- BaLuAgTe3 (Cmcm): r2SCAN+rVV10 mean Bader charge (Ag) 0.00 e, mean Bader charge (Ba) 1.41 e, mean Bader charge (Lu) 1.83 e, mean Bader charge (Te) -1.08 e
- Ge2OSc2Y2 (I4/mmm): r²SCAN mean Bader charge (Y) 1.59 e, mean Bader charge (Sc) 1.51 e, mean Bader charge (Ge) -2.35 e, mean Bader charge (O) -1.51 e
- GaS (gallium monosulfide) (C2/m): r2SCAN+rVV10 mean Bader charge (Ga) 0.89 e, mean Bader charge (S) -0.89 e
- C3S3Sc2Zr4 (C2/c): r²SCAN mean Bader charge (Sc) 1.70 e, mean Bader charge (Zr) 1.86 e, mean Bader charge (C) -2.20 e, mean Bader charge (S) -1.41 e
- CaHf2Pd3 (P4/mmm): r²SCAN mean Bader charge (Ca) 1.34 e, mean Bader charge (Hf) 1.68 e, mean Bader charge (Pd) -1.57 e
- IrRh6Ti (Fm-3m): r²SCAN mean Bader charge (Ti) 1.56 e, mean Bader charge (Rh) -0.23 e, mean Bader charge (Ir) -0.21 e
- OPdSc4Sn (Cmcm): r²SCAN mean Bader charge (Sc) 1.51 e, mean Bader charge (Pd) -2.42 e, mean Bader charge (Sn) -2.11 e, mean Bader charge (O) -1.52 e
- BaLaNi2P2 (P-3m1): r²SCAN mean Bader charge (Ba) 1.23 e, mean Bader charge (La) 1.58 e, mean Bader charge (Ni) -0.23 e, mean Bader charge (P) -1.18 e
- NbRhTe5 (Cmcm): r2SCAN+rVV10 mean Bader charge (Rh) -0.23 e, mean Bader charge (Nb) 1.26 e, mean Bader charge (Te) -0.21 e
- Co2Ga3Hf3Ir (P-62m): r²SCAN mean Bader charge (Hf) 1.57 e, mean Bader charge (Co) -1.28 e, mean Bader charge (Ir) -1.55 e, mean Bader charge (Ga) -0.20 e
- CFO3Rb3 (R-3c): r²SCAN mean Bader charge (Rb) 0.88 e, mean Bader charge (C) 2.28 e, mean Bader charge (O) -1.35 e, mean Bader charge (F) -0.88 e
- CoFrK2O2 (I4/mmm): r²SCAN mean Bader charge (Fr) 0.72 e, mean Bader charge (K) 0.80 e, mean Bader charge (Co) 0.34 e, mean Bader charge (O) -1.33 e
- Al3Cu2PdSc3 (P-62m): r²SCAN mean Bader charge (Sc) 1.55 e, mean Bader charge (Pd) -3.05 e, mean Bader charge (Cu) -1.92 e, mean Bader charge (Al) 0.75 e
- AsGeS2Th4 (P2/m): r2SCAN+rVV10 mean Bader charge (Th) 1.77 e, mean Bader charge (Ge) -1.94 e, mean Bader charge (As) -1.82 e, mean Bader charge (S) -1.66 e
- Cl6HfHg3S2 (P21/c): r2SCAN+rVV10 mean Bader charge (Hg) 0.71 e, mean Bader charge (Hf) 2.50 e, mean Bader charge (S) -0.33 e, mean Bader charge (Cl) -0.66 e
- Au3FeTi8 (P4/mmm): r²SCAN mean Bader charge (Ti) 0.76 e, mean Bader charge (Fe) -1.53 e, mean Bader charge (Au) -1.31 e